Computed values

We ran a search for surface states (r2SCAN) on TiSnO4 (I41md) and found that its computed total extent of surface states into the band gap is 0.31 eV, its computed band gap narrowing due to occupied surface states is 0.00 eV and its computed band gap narrowing due to unoccupied surface states is 0.31 eV.

When the (0001) surface of hcp Co (P63/mmc) is calculated with r2SCAN meta-GGA, the r2SCAN-calculated hydrogen adsorption energy ΔE_H is -0.594 eV.

When the (0001) surface plane of Ti2Re (P-3m1, no. 164) is calculated with RPBE (remark: on (0001), next to Re and Ti), the DFT-RPBE N2 dissociation barrier relative to the adsorbed molecule is 0.04 eV and the RPBE energy of N2 fragments coadsorbed on neighboring sites is -3.61 eV.

When PtTe5 (P2/m, no. 10) is calculated with r2SCAN+rVV10, the degree of elongation of the equilibrium particle shape is 1.14, the Wulff shape flatness is 1.396, the percentage area of the main crystallographic form in the equilibrium habit is 40 %, the Wulff-averaged surface energy is 0.34 J/m2, the formation energy ΔE_f for a 5 nm crystallite is -0.088 eV per atom and the sphericity Ψ of the equilibrium particle shape is 0.87.

We ran r2SCAN meta-GGA on NbMn2Ni9 (P4/mmm, no. 123) and found that its enthalpy of formation is -0.21 eV per atom.

When the (001) surface plane of Zr2TiN (Immm, no. 71) is calculated with r2SCAN meta-GGA, the r2SCAN-calculated fluorine adsorption energy ΔE_F is -3.043 eV.

When TmZr2Pd9 (P4/mmm, no. 123) is calculated with r2SCAN meta-GGA (remark: 4f moments left out), the total magnetic moment per atom is 0.00 μB/atom.

We ran HSE06 hybrid DFT on Na6Sr18MgRu5O36 (P-3, no. 147) and found that its computed bandgap energy is 0.00 eV.

We ran r2SCAN meta-GGA on Dy2Ho2Ir3 (I213, no. 199) (spin-restricted) and found that its enthalpy of formation is -0.87 eV per atom.

We ran r2SCAN meta-GGA on NbSi (Fm-3m) (no spin) and found that its average volume per atom is 17.0 A^3/atom.

We ran r2SCAN meta-GGA on Ag3TaS4 (P-43m) and found that its enthalpy of formation is -0.58 eV per atom.

We ran r2SCAN meta-GGA on tau-boride Ni20Al3B6 and found that its modulus of rigidity (G) is 100 GPa and its Young's modulus E is 263 GPa.

We ran r2SCAN meta-GGA on CePt2Au3 (Imm2) and found that its average volume per atom is 19.2 A^3/atom.

We ran HSE06 hybrid DFT on K6OI4 (R-3c, no. 167) and found that its computed minimum direct band gap is 3.13 eV and its computed band gap with SOC is 3.12 eV.

We ran HSE06 hybrid DFT on CoFe8Ga7Te8O48 (P312, no. 149) and found that its enthalpy of formation is -1.38 eV per atom.

When the (10-11) surface plane of Mo2AlC MAX phase is calculated with r2SCAN meta-GGA, the surface energy γ is 2.16 J/m2.